Computed values

reaction Ru(CH2CHCHCH2)(PhEt)* → Ru(CH2CHCHCH)(PhEt)* + H* on Ru(0001) precovered with 7.5 O per nm², 1.59 nm² cell, PhEt: ethylbenzene | harmonic transition-state theory on optB88-vdW//rev-vdW-DF2 (remark: the same calculation in rev-vdW-DF2 missed its lab check on clean surfaces' barriers; the barrier may be far too high, as the path may not begin at the reactant's lowest pose; may be too fast, as any rise to the separated fragments isn't counted) | log10 of the probability of reaction per impinging gas molecule at 300 °C, provided the layer does not block it: 0.0
Mo(PF3)6* → Mo(PF3)5* + PF3* on Mo(110) precovered with 3.4 I atoms/nm², slab cell with a surface area of 1.75 nm² | harmonic transition-state theory on optB88-vdW//rev-vdW-DF2 (remark: the same calculation in rev-vdW-DF2 missed its lab check on clean surfaces' barriers; the barrier may be too high, as the path starts above the reactants' lowest state; only an estimate, as no saddle converged) | log10 of the probability of reaction per impinging gas molecule at 300 °C, provided the layer does not block it: -10.1
the reaction BH3* → BH2* + H* on Ir(211) precovered with 14.6 F per nm², 1.09 nm² cell | harmonic transition-state theory on rev-vdW-DF2 (remark: this method missed its lab check on clean surfaces' barriers; the layer has a lower arrangement that the search missed; the barrier may be far too high, as the path may not begin at the reactant's lowest pose; the saddle has no imaginary mode on a rigid slab; the layer rearranges into a higher form than its reference, and a lower one may exist; any barrier to entering the layer is left out; the saddle is mainly another motion than the bond's breaking) | log10 of the probability of reaction per impinging gas molecule at 300 °C, provided the layer does not block it: 0.0
RhCl3* → RhCl2* + Cl* on Rh(111) already carrying 23.8 × 10¹⁴ B adatoms/cm², 1.01 nm² cell | harmonic transition-state theory on r2SCAN+rVV10//rev-vdW-DF2 (remark: the same calculation in rev-vdW-DF2 missed its lab check on clean surfaces' barriers; the layer has a lower arrangement that the search missed; the saddle has no imaginary mode on a rigid slab; the surface itself rearranges; counts from the reactant's rearranged layer; the saddle is mainly another motion than the bond's breaking; the slab's lower magnetic state isn't used; may be too fast, as any rise to the separated fragments isn't counted) | log10 of the reactive sticking probability at 300 °C: 0.0
reaction Ni(CH2CHCH2)2* → Ni(CH2CHCH2)(CH2CHCH)* + H* on Al/Ni-terminated NiAl(110) precovered with 10.7 H per nm², slab cell with a surface area of 0.94 nm² | harmonic transition-state theory on RPBE//rev-vdW-DF2 (remark: the layer rearranges into a higher form than its reference, and a lower one may exist; may be too fast, as any rise to the separated fragments isn't counted) | log10 of the probability of reaction per impinging gas molecule at 300 °C, provided the layer does not block it: -23.8
the reaction MoO2Br2* → MoOBr2* + O* on Si-terminated Mo3Si(110) precovered with 7.4 Cl per nm², 1.35 nm² cell | harmonic transition-state theory on r2SCAN+rVV10//rev-vdW-DF2 (remark: the same calculation in rev-vdW-DF2 missed its lab check on clean surfaces' barriers; the saddle has no imaginary mode on a rigid slab; the layer rearranges into a higher form than its reference, and a lower one may exist; may be too fast, as any rise to the separated fragments isn't counted) | log10 of the probability of reaction per impinging gas molecule at 300 °C, provided the layer does not block it: 0.0
reaction Ti(N(CH3)2)2Cl2* → Ti(CH3NCH2)(N(CH3)2)Cl2* + H* on Al-terminated γ-TiAl(110) precovered with 7.3 Cl per nm², slab cell with a surface area of 1.37 nm² | harmonic transition-state theory on optB88-vdW//rev-vdW-DF2 (remark: the same calculation in rev-vdW-DF2 missed its lab check on clean surfaces' barriers; the layer has a lower arrangement that the search missed; the barrier may be too high, as the path starts above the reactants' lowest state; the surface itself rearranges; counts from the reactant's rearranged layer; the top may be too high, as its layer is in a higher form than the reactant's; the search may have missed a lower arrangement of the layer; may include a further rebuilding of the surface; the layer is metastable; the barrier may be too low, as DFT didn't follow the whole path; any barrier to entering the layer is left out; may be too fast, as any rise to the separated fragments isn't counted) | log10 of the probability of reaction per impinging gas molecule at 300 °C, provided the layer does not block it: -7.9
Si3H8* splitting into SiH3SiH2* and SiH3* on the (112) facet of tetragonal MoSi2, Si-terminated, with 9.7 CO per nm² preadsorbed, slab cell with a surface area of 1.24 nm² | harmonic transition-state theory on rev-vdW-DF2 (remark: this method missed its lab check on clean surfaces' barriers; the layer has a lower arrangement that the search missed; the surface itself rearranges; counts from the reactant's rearranged layer; may include a further rebuilding of the surface; only an estimate, as no saddle converged) | log10 of the probability of reaction per impinging gas molecule at 300 °C, provided the layer does not block it: -23.9
reaction SiH3CH3* → CH3* + SiH3* on Si-terminated CoSi2(111) precovered with 6.3 CH2CHCH2 per nm², slab cell with a surface area of 1.12 nm² | harmonic transition-state theory on optB88-vdW//rev-vdW-DF2 (remark: the same calculation in rev-vdW-DF2 missed its lab check on clean surfaces' barriers; the barrier may be too high, as the path starts above the reactants' lowest state; a structure isn't fully relaxed; the surface itself rearranges; the layer rearranges into a higher form than its reference, and a lower one may exist; the search may have missed a lower arrangement of the layer; the barrier may be too low, as DFT didn't follow the whole path) | log10 of the probability of reaction per impinging gas molecule at 300 °C, provided the layer does not block it: -28.5
the reaction SiHCl3* → SiHCl2* + Cl* on Ru/Si-terminated CsCl-type RuSi(110) precovered with 6.2 CO per nm², 0.97 nm² cell | harmonic transition-state theory on RPBE//rev-vdW-DF2 (remark: DFT didn't follow the whole path) | log10 of the probability of reaction per impinging gas molecule at 300 °C, provided the layer does not block it: -27.7
the reaction Sc(Me-amd)3* → Sc(CH3NC(CH3)NCH2)(Me-amd)2* + H* on Al/Sc-terminated Al3Sc(111), Me-amd: N,N'-dimethylacetamidinate | harmonic transition-state theory on RPBE//rev-vdW-DF2 | log10 of the reactive sticking probability at 300 °C: -20.7
elementary step Cu(hfac)(cod)* → Cu(cyclo[CCH2CH2CHCHCH2CH2CH])(hfac)* + H* on θ-CuAl2(001) (Al termination) precovered with 3.8 C2H5/nm², 1.83 nm² cell, cod: 1,5-cyclooctadiene, hfac: hexafluoroacetylacetonate | harmonic transition-state theory on RPBE//rev-vdW-DF2 (remark: the barrier may be too high, as the path starts above the reactants' lowest state; the surface itself rearranges; the layer rearranges into a higher form than its reference, and a lower one may exist; may be too fast, as any rise to the separated fragments isn't counted) | log10 of the probability of reaction per impinging gas molecule at 300 °C, provided the layer does not block it: -35.0
dissociation of adsorbed WO2Cl2 into adsorbed WO2Cl and Cl on I-covered, Si-terminated tetragonal WSi2(112) (5.6 I nm⁻²), slab cell with a surface area of 1.24 nm² | harmonic transition-state theory on optB88-vdW//rev-vdW-DF2 (remark: the same calculation in rev-vdW-DF2 missed its lab check on clean surfaces' barriers; the saddle has no imaginary mode on a rigid slab; the surface itself rearranges; counts from the reactant's rearranged layer; the top may be too high, as its layer is in a higher form than the reactant's; may include a further rebuilding of the surface; may be too fast, as any rise to the separated fragments isn't counted) | log10 of the probability of reaction per impinging gas molecule at 300 °C, provided the layer does not block it: -0.9
the reaction SiH3Cl* → SiH2Cl* + H* on Si-terminated NiSi2(111) precovered with 7.8 CO per nm², 1.15 nm² cell | harmonic transition-state theory on rev-vdW-DF2 (remark: this method missed its lab check on clean surfaces' barriers; the layer has a lower arrangement that the search missed; the surface itself rearranges; counts from the reactant's rearranged layer; the layer is metastable) | log10 of the probability of reaction per impinging gas molecule at 300 °C, provided the layer does not block it: -8.5
reaction Ti(N(CH3)2)2Cl2* → Ti(CH3NCH2)(N(CH3)2)Cl2* + H* on Si-terminated C54-TiSi2(111) precovered with 7.3 CH3 per nm², slab cell with a surface area of 1.36 nm² | harmonic transition-state theory on RPBE//rev-vdW-DF2 (remark: the layer has a lower arrangement that the search missed; the surface itself rearranges; counts from the reactant's rearranged layer; may include a further rebuilding of the surface; may be too fast, as any rise to the separated fragments isn't counted) | log10 of the probability of reaction per impinging gas molecule at 300 °C, provided the layer does not block it: -26.7
reaction AlCl3* → AlCl2* + Cl* on Al/Rh-terminated RhAl(110) precovered with 5.9 Cl per nm², slab cell with a surface area of 1.01 nm² | harmonic transition-state theory on r2SCAN+rVV10//rev-vdW-DF2 (remark: the same calculation in rev-vdW-DF2 missed its lab check on clean surfaces' barriers; the saddle has no imaginary mode on a rigid slab; the layer rearranges into a higher form than its reference, and a lower one may exist; any barrier to entering the layer is left out; may be too fast, as any rise to the separated fragments isn't counted) | log10 of the probability of reaction per impinging gas molecule at 300 °C, provided the layer does not block it: -0.2
reaction Si2Cl6* → 2 SiCl3* on Ni/Si-terminated NiSi(111) precovered with 7.8 Ni per nm², slab cell with a surface area of 1.16 nm² | harmonic transition-state theory on rev-vdW-DF2 (remark: this method missed its lab check on clean surfaces' barriers; the path may rise further; only an estimate, as no saddle converged; may be too fast, as any rise to the separated fragments isn't counted) | log10 of the reactive sticking probability at 300 °C: 0.0
the reaction Si2H6* → 2 SiH3* on Si-terminated NbSi2(10-12) precovered with 9.1 Cl per nm², 1.53 nm² cell | harmonic transition-state theory on r2SCAN+rVV10//rev-vdW-DF2 (remark: the same calculation in rev-vdW-DF2 missed its lab check on clean surfaces' barriers; the layer has a lower arrangement that the search missed; the surface itself rearranges; counts from the reactant's rearranged layer; the top may be too high, as its layer is in a higher form than the reactant's; the search may have missed a lower arrangement of the layer; may include a further rebuilding of the surface; getting through the layer probably has a higher barrier; only an estimate, as no saddle converged) | log10 of the probability of reaction per impinging gas molecule at 300 °C, provided the layer does not block it: -17.8
SiH2Cl2* → SiHCl2* + H* step on Co/Si-terminated CoSi(100) carrying 3.2 preadsorbed N,N'-dimethylacetamidinate (Me-amd) ligands per nm², 1.56 nm² cell, Me-amd: N,N'-dimethylacetamidinate | harmonic transition-state theory on optB88-vdW//rev-vdW-DF2 (remark: the same calculation in rev-vdW-DF2 missed its lab check on clean surfaces' barriers; the layer has a lower arrangement that the search missed; any barrier to entering the layer is left out; only an estimate, as no saddle converged) | log10 of the probability of reaction per impinging gas molecule at 300 °C, provided the layer does not block it: -0.9
the reaction SiH3CH3* → SiH2CH3* + H* on Si-terminated PtSi(011) (axes b < a < c) precovered with 4.4 PF3 per nm², 1.58 nm² cell | harmonic transition-state theory on r2SCAN+rVV10//rev-vdW-DF2 (remark: the same calculation in rev-vdW-DF2 missed its lab check on clean surfaces' barriers; the layer has a lower arrangement that the search missed; counts from the reactant's rearranged layer; the search may have missed a lower arrangement of the layer; any barrier to entering the layer is left out) | log10 of the probability of reaction per impinging gas molecule at 300 °C, provided the layer does not block it: -5.2